Calculated properties

HgCoCl4 (space group P-42c) / r2SCAN+U+rVV10 shifted to the HSE06 gap / threshold energy for direct absorption of 1 per micrometer 3.66 eV / calculated optical absorption onset relative to Eg 0.34 eV / threshold energy for direct absorption of 10 per micrometer 4.38 eV / α_direct at λ = 589 nm 0.00 per μm / ideal solar cell efficiency for a 0.5 μm thick absorber with direct absorption only 0.6 %
Ni2O(SO4) (space group C2/m) / r2SCAN+U shifted to the HSE06 gap / threshold energy for direct absorption of 1 per micrometer 4.77 eV / calculated optical absorption onset relative to Eg 0.78 eV / threshold energy for direct absorption of 10 per micrometer 5.31 eV / α_direct at λ = 589 nm 0.00 per μm / ideal solar cell efficiency for a 0.5 μm thick absorber with direct absorption only 0.0 %
YBiWO6 (space group P-31c) / r2SCAN shifted to the HSE06 gap / threshold energy for direct absorption of 1 per micrometer 3.33 eV / calculated optical absorption onset relative to Eg 0.73 eV / threshold energy for direct absorption of 10 per micrometer 3.78 eV / α_direct at λ = 589 nm 0.00 per μm / ideal solar cell efficiency for a 0.5 μm thick absorber with direct absorption only 1.5 %
Li2SrHfF8 (space group I-4) / r2SCAN shifted to the HSE06 gap / threshold energy for direct absorption of 1 per micrometer 9.52 eV / calculated optical absorption onset relative to Eg 0.06 eV / threshold energy for direct absorption of 10 per micrometer 9.88 eV / α_direct at λ = 589 nm 0.00 per μm / ideal solar cell efficiency for a 0.5 μm thick absorber with direct absorption only 0.0 %
KNa2SbBr6 (space group R3) / r2SCAN shifted to the HSE06 gap+SOC / threshold energy for direct absorption of 1 per micrometer 3.69 eV / calculated optical absorption onset relative to Eg 0.02 eV / threshold energy for direct absorption of 10 per micrometer 3.69 eV / α_direct at λ = 589 nm 0.00 per μm / ideal solar cell efficiency for a 0.5 μm thick absorber with direct absorption only 0.6 %
C12H12FN5O3 (space group P-1) / r2SCAN+rVV10 shifted to the HSE06 gap / threshold energy for direct absorption of 1 per micrometer 4.52 eV / calculated optical absorption onset relative to Eg 0.05 eV / threshold energy for direct absorption of 10 per micrometer 4.55 eV / α_direct at λ = 589 nm 0.00 per μm / ideal solar cell efficiency for a 0.5 μm thick absorber with direct absorption only 0.0 %
TlYP2S6 (space group P2_1) / r2SCAN shifted to the HSE06 gap / threshold energy for direct absorption of 1 per micrometer 3.29 eV / calculated optical absorption onset relative to Eg 0.31 eV / threshold energy for direct absorption of 10 per micrometer 3.83 eV / α_direct at λ = 589 nm 0.00 per μm / ideal solar cell efficiency for a 0.5 μm thick absorber with direct absorption only 2.1 %
C12H14N2O6S (space group C2/c) / r2SCAN+rVV10 shifted to the HSE06 gap / threshold energy for direct absorption of 1 per micrometer 4.96 eV / calculated optical absorption onset relative to Eg 0.05 eV / threshold energy for direct absorption of 10 per micrometer 4.98 eV / α_direct at λ = 589 nm 0.00 per μm / ideal solar cell efficiency for a 0.5 μm thick absorber with direct absorption only 0.0 %
AlPO4-31 / r2SCAN shifted to the HSE06 gap / threshold energy for direct absorption of 1 per micrometer 9.00 eV / calculated optical absorption onset relative to Eg 1.44 eV / threshold energy for direct absorption of 10 per micrometer 9.56 eV / α_direct at λ = 589 nm 0.00 per μm / ideal solar cell efficiency for a 0.5 μm thick absorber with direct absorption only 0.0 %
Li4MnSi2O7 (space group Cc) / r2SCAN+U shifted to the HSE06 gap / threshold energy for direct absorption of 1 per micrometer 5.53 eV / calculated optical absorption onset relative to Eg 0.47 eV / threshold energy for direct absorption of 10 per micrometer 7.56 eV / α_direct at λ = 589 nm 0.00 per μm / ideal solar cell efficiency for a 0.5 μm thick absorber with direct absorption only 0.0 %
Cs4CeO4 (space group C2/m) / r2SCAN+rVV10 shifted to the HSE06 gap / threshold energy for direct absorption of 1 per micrometer 4.02 eV / calculated optical absorption onset relative to Eg 0.55 eV / threshold energy for direct absorption of 10 per micrometer 4.25 eV / α_direct at λ = 589 nm 0.00 per μm / ideal solar cell efficiency for a 0.5 μm thick absorber with direct absorption only 0.1 %
Sr5ZnGa6S15 (space group Ama2) / r2SCAN shifted to the HSE06 gap / threshold energy for direct absorption of 1 per micrometer 3.68 eV / calculated optical absorption onset relative to Eg 0.07 eV / threshold energy for direct absorption of 10 per micrometer 4.52 eV / α_direct at λ = 589 nm 0.00 per μm / ideal solar cell efficiency for a 0.5 μm thick absorber with direct absorption only 0.6 %
TlCuScF6 (space group C2) / r2SCAN shifted to the HSE06 gap / threshold energy for direct absorption of 1 per micrometer 4.33 eV / calculated optical absorption onset relative to Eg 0.08 eV / threshold energy for direct absorption of 10 per micrometer 7.09 eV / α_direct at λ = 589 nm 0.00 per μm / ideal solar cell efficiency for a 0.5 μm thick absorber with direct absorption only 0.0 %
BaCu2F8 (space group I-4) / r2SCAN shifted to the HSE06 gap / threshold energy for direct absorption of 1 per micrometer 4.05 eV / calculated optical absorption onset relative to Eg 0.03 eV / threshold energy for direct absorption of 10 per micrometer 4.21 eV / α_direct at λ = 589 nm 0.00 per μm / ideal solar cell efficiency for a 0.5 μm thick absorber with direct absorption only 0.0 %
RbCuMgTe2 (space group Cmme) / r2SCAN+rVV10 shifted to the HSE06 gap / threshold energy for direct absorption of 1 per micrometer 3.25 eV / calculated optical absorption onset relative to Eg 0.31 eV / threshold energy for direct absorption of 10 per micrometer 3.86 eV / α_direct at λ = 589 nm 0.00 per μm / ideal solar cell efficiency for a 0.5 μm thick absorber with direct absorption only 2.4 %
SrCu4TiO(PO4)4 (space group P42_12) / r2SCAN shifted to the HSE06 gap / threshold energy for direct absorption of 1 per micrometer 4.28 eV / calculated optical absorption onset relative to Eg 0.04 eV / threshold energy for direct absorption of 10 per micrometer 4.39 eV / α_direct at λ = 589 nm 0.00 per μm / ideal solar cell efficiency for a 0.5 μm thick absorber with direct absorption only 0.0 %
Ba4MgRe2O12 (space group R3m) / r2SCAN shifted to the HSE06 gap / threshold energy for direct absorption of 1 per micrometer 3.58 eV / calculated optical absorption onset relative to Eg 0.16 eV / threshold energy for direct absorption of 10 per micrometer 3.89 eV / α_direct at λ = 589 nm 0.00 per μm / ideal solar cell efficiency for a 0.5 μm thick absorber with direct absorption only 0.9 %
Na2ZnTi3O8 (space group R3m) / r2SCAN shifted to the HSE06 gap / threshold energy for direct absorption of 1 per micrometer 4.26 eV / calculated optical absorption onset relative to Eg 0.01 eV / threshold energy for direct absorption of 10 per micrometer 4.98 eV / α_direct at λ = 589 nm 0.00 per μm / ideal solar cell efficiency for a 0.5 μm thick absorber with direct absorption only 0.0 %
C7H6AgF3N2O2 (space group P-1) / r2SCAN+rVV10 shifted to the HSE06 gap / threshold energy for direct absorption of 1 per micrometer 4.19 eV / calculated optical absorption onset relative to Eg 0.10 eV / threshold energy for direct absorption of 10 per micrometer 4.91 eV / α_direct at λ = 589 nm 0.00 per μm / ideal solar cell efficiency for a 0.5 μm thick absorber with direct absorption only 0.0 %
Na3PmEr2S6 (space group C2/m) / r2SCAN shifted to the HSE06 gap (remark: 4f levels left out) / threshold energy for direct absorption of 1 per micrometer 3.95 eV / calculated optical absorption onset relative to Eg 0.76 eV / threshold energy for direct absorption of 10 per micrometer 4.03 eV / α_direct at λ = 589 nm 0.00 per μm / ideal solar cell efficiency for a 0.5 μm thick absorber with direct absorption only 0.1 %
Fr2KGdF6 (space group P-1) / r2SCAN shifted to the HSE06 gap / threshold energy for direct absorption of 1 per micrometer 8.77 eV / calculated optical absorption onset relative to Eg 0.87 eV / threshold energy for direct absorption of 10 per micrometer 9.12 eV / α_direct at λ = 589 nm 0.00 per μm / ideal solar cell efficiency for a 0.5 μm thick absorber with direct absorption only 0.0 %
Zn3Al2Se6 (space group R3) / r2SCAN shifted to the HSE06 gap / threshold energy for direct absorption of 1 per micrometer 2.97 eV / calculated optical absorption onset relative to Eg 0.13 eV / threshold energy for direct absorption of 10 per micrometer 4.09 eV / α_direct at λ = 589 nm 0.00 per μm / ideal solar cell efficiency for a 0.5 μm thick absorber with direct absorption only 5.1 %
CuGaI3Br (space group P1) / r2SCAN+rVV10 shifted to the HSE06 gap / threshold energy for direct absorption of 1 per micrometer 3.08 eV / calculated optical absorption onset relative to Eg 0.09 eV / threshold energy for direct absorption of 10 per micrometer 3.33 eV / α_direct at λ = 589 nm 0.00 per μm / ideal solar cell efficiency for a 0.5 μm thick absorber with direct absorption only 3.6 %
Rb3K5Br8 (space group R-3m) / r2SCAN+rVV10 shifted to the HSE06 gap / threshold energy for direct absorption of 1 per micrometer 5.61 eV / calculated optical absorption onset relative to Eg 0.01 eV / threshold energy for direct absorption of 10 per micrometer 6.37 eV / α_direct at λ = 589 nm 0.00 per μm / ideal solar cell efficiency for a 0.5 μm thick absorber with direct absorption only 0.0 %
CaLuF5 (space group C2/c) / r2SCAN shifted to the HSE06 gap / threshold energy for direct absorption of 1 per micrometer 9.69 eV / calculated optical absorption onset relative to Eg 0.30 eV / threshold energy for direct absorption of 10 per micrometer 10.03 eV / α_direct at λ = 589 nm 0.00 per μm / ideal solar cell efficiency for a 0.5 μm thick absorber with direct absorption only 0.0 %
AlNbVO6 (space group P4_2nm) / r2SCAN+U shifted to the HSE06 gap / threshold energy for direct absorption of 1 per micrometer 3.14 eV / calculated optical absorption onset relative to Eg 0.14 eV / threshold energy for direct absorption of 10 per micrometer 4.19 eV / α_direct at λ = 589 nm 0.00 per μm / ideal solar cell efficiency for a 0.5 μm thick absorber with direct absorption only 2.3 %
FrMnGaF6 (space group Imma) / r2SCAN+U shifted to the HSE06 gap / threshold energy for direct absorption of 1 per micrometer 5.60 eV / calculated optical absorption onset relative to Eg 1.14 eV / threshold energy for direct absorption of 10 per micrometer 8.20 eV / α_direct at λ = 589 nm 0.00 per μm / ideal solar cell efficiency for a 0.5 μm thick absorber with direct absorption only 0.0 %
10H-ZnS (space group P63mc) / r2SCAN shifted to the HSE06 gap / threshold energy for direct absorption of 1 per micrometer 3.41 eV / calculated optical absorption onset relative to Eg 0.03 eV / threshold energy for direct absorption of 10 per micrometer 4.60 eV / α_direct at λ = 589 nm 0.00 per μm / ideal solar cell efficiency for a 0.5 μm thick absorber with direct absorption only 1.6 %
SrBr2·H2O (space group Pnma) / r2SCAN shifted to the HSE06 gap / threshold energy for direct absorption of 1 per micrometer 5.61 eV / calculated optical absorption onset relative to Eg 0.10 eV / threshold energy for direct absorption of 10 per micrometer 6.53 eV / α_direct at λ = 589 nm 0.00 per μm / ideal solar cell efficiency for a 0.5 μm thick absorber with direct absorption only 0.0 %
C8H4CaO4 (space group P2_1/c) / r2SCAN+rVV10 shifted to the HSE06 gap / threshold energy for direct absorption of 1 per micrometer 5.19 eV / calculated optical absorption onset relative to Eg 0.03 eV / threshold energy for direct absorption of 10 per micrometer 5.22 eV / α_direct at λ = 589 nm 0.00 per μm / ideal solar cell efficiency for a 0.5 μm thick absorber with direct absorption only 0.0 %
Li2Pt(OH)6 (space group P21/c) / r2SCAN shifted to the HSE06 gap / threshold energy for direct absorption of 1 per micrometer 4.81 eV / calculated optical absorption onset relative to Eg 0.25 eV / threshold energy for direct absorption of 10 per micrometer 6.17 eV / α_direct at λ = 589 nm 0.00 per μm / ideal solar cell efficiency for a 0.5 μm thick absorber with direct absorption only 0.0 %
Cs2RbTbCl6 (space group P2_1/c) / r2SCAN+rVV10 shifted to the HSE06 gap (remark: 4f levels left out) / threshold energy for direct absorption of 1 per micrometer 6.92 eV / calculated optical absorption onset relative to Eg 0.14 eV / threshold energy for direct absorption of 10 per micrometer 7.04 eV / α_direct at λ = 589 nm 0.00 per μm / ideal solar cell efficiency for a 0.5 μm thick absorber with direct absorption only 0.0 %